We ran r2SCAN+rVV10 on a 2D slab of BiSb3Se4Te2 in Cm (2 layers) (remark: doubtful) and found that its conduction band minimum below the vacuum level is 4.71 eV.